A slab model of the (110) surface of Pb3S2I2 (roughly 12 angstroms thick, using the ordered phase's crystallographic axes, outermost lead atoms replaced by germanium) was studied in HSEsol, where its valence band maximum below the vacuum level equals 6.2 eV. Within DFT (r2SCAN), an atomically thin sheet of MoNCl3 (P-1, triclinic) (thickness 1 layer) is found to have a valence band maximum below the vacuum level of 8.0 eV. Within DFT (PBEsol), a (001)-oriented surface of InMnI3 (C2/m, monoclinic) (slab thickness = 10.6 Å) (remark: not the ground state) is found to have a valence band maximum below the vacuum level of 5.6 eV. Within DFT (LDA), a (11-20)-oriented surface of SrTiF6 (R-3m, rhombohedral) (slab thickness = 7.2 Å) is found to have a valence band maximum below the vacuum level of 9.6 eV. A (11-20)-oriented surface of LiBa2AgP2 (P-6m2, hexagonal) (slab thickness = 4.4 Å) was studied in N12, where its valence band maximum below the vacuum level equals 2.3 eV. Within HISS, a (010)-oriented surface of AgSn2As3 (Cc, monoclinic) (slab thickness = 6.4 Å) is found to have a valence band maximum below the vacuum level of 5.1 eV. Within hybrid DFT (HSE06), an atomically thin sheet of SiP2 is found to have a valence band maximum below the vacuum level of 6.3 eV. Within DFT (PBEsol), the Na_Li defect in a sheet of Li2PdI6 (on 1 of 8 sublattice sites) is found to have a valence band maximum below the vacuum level of 6.1 eV. Within HISS, a (010)-oriented surface of MgCdO2 (Pmmn, orthorhombic) (slab thickness = 9.0 Å) is found to have a valence band maximum below the vacuum level of 6.2 eV. Within DFT (PBEsol), a (100)-oriented surface of Ga5As2Sb3 (I-4m2, tetragonal) (slab thickness = 6.3 Å) is found to have a valence band maximum below the vacuum level of 4.6 eV. An atomically thin sheet of ZnBi2F12 (P-1, triclinic) (thickness 1 layer) was studied in HISS+SOC, where its valence band maximum below the vacuum level equals 13.0 eV. The (11-20) surface of CdHg3ZnTe5 (R3m) (9.1 Å film) was studied in PBEsol+D3(BJ), where its valence band maximum below the vacuum level equals 5.1 eV. A sheet of Zr2Sn3S5Se5 (Cm) (2 layers) was studied in HISS, where its valence band maximum below the vacuum level equals 6.9 eV. Within HSEsol, an atomically thin sheet of In2Sb4Se4Te5 (Cm, monoclinic) (thickness of 2 layers) is found to have a valence band maximum below the vacuum level of 5.5 eV. The (010) surface of ZrTiTe3 (P21/m) (7.6 Å film) was studied in vdW-DF3-opt2, where its valence band maximum below the vacuum level equals 4.8 eV. Within HISS, the (010) surface of Al2AsSb (Pmc21) (14.4 Å film) is found to have a valence band maximum below the vacuum level of 5.4 eV. Within DFT (r2SCAN), a (100)-oriented surface of Rb2PbO3 (Pnma, orthorhombic) (slab thickness = 9.1 Å) is found to have a valence band maximum below the vacuum level of 4.2 eV. A (100)-oriented surface of Zn5Se2Te3 (Imm2, orthorhombic) (slab thickness = 4.2 Å) was studied in DFT (r2SCAN), where its valence band maximum below the vacuum level equals 5.8 eV. Within DFT (r2SCAN), the (110) surface of Rb2SiF6 (Fm-3m) (8.9 Å film) is found to have a valence band maximum below the vacuum level of 8.5 eV. Within hybrid DFT (HSE06), a (110)-oriented surface of double perovskite Ba2CaTeO6 (slab thickness = 5.9 Å) is found to have a valence band maximum below the vacuum level of 5.9 eV. Within r²SCAN+rVV10, a (100)-oriented surface of VBiO3 (Pnma, orthorhombic) (slab thickness = 5.6 Å) is found to have a valence band maximum below the vacuum level of 3.9 eV. Within SOGGA, a (110)-oriented surface of Ba2MgSeO6 (Fm-3m, cubic) (slab thickness = 5.6 Å) is found to have a valence band maximum below the vacuum level of 5.1 eV. Within hybrid DFT (HSE06), a (110)-oriented surface of Cd2ZnSSe2 (Cmc21, orthorhombic) (slab thickness = 18.6 Å) is found to have a valence band maximum below the vacuum level of 6.1 eV. Within HSEsol, a (100)-oriented surface of okayamalite (Ca2B2SiO7) (slab thickness = 10.6 Å) is found to have a valence band maximum below the vacuum level of 7.1 eV. Within DFT (PBEsol), an atomically thin sheet of Cu2ZrS3 is found to have a valence band maximum below the vacuum level of 5.3 eV. Within HSEsol, a (11-20)-oriented surface of K4NaAt5 (R-3m, rhombohedral) (slab thickness = 5.0 Å) is found to have a valence band maximum below the vacuum level of 6.0 eV. Within DFT (LDA), a (010)-oriented surface of AgHg2InS4 (Cm, monoclinic) (slab thickness = 10.3 Å) is found to have a valence band maximum below the vacuum level of 5.8 eV. An atomically thin sheet of MoTe2 was studied in DFT (r2SCAN), where its valence band maximum below the vacuum level equals 5.1 eV. A (010)-oriented surface of Hg2Zn2STe3 (Cm, monoclinic) (slab thickness = 10.8 Å) was studied in hybrid DFT (HSE06), where its valence band maximum below the vacuum level equals 5.7 eV. The (11-20) surface of Ga3Al2P2Sb3 (R3m) (8.3 Å film) was studied in r²SCAN+SOC, where its valence band maximum below the vacuum level equals 5.1 eV. A (11-20)-oriented surface of KInSbH (R3m, rhombohedral) (slab thickness = 6.8 Å) was studied in HISS, where its valence band maximum below the vacuum level equals 4.3 eV. A (101)-oriented surface of LaTaO4 (I41/a, tetragonal) (slab thickness = 9.7 Å) was studied in DFT (r2SCAN), where its valence band maximum below the vacuum level equals 5.5 eV.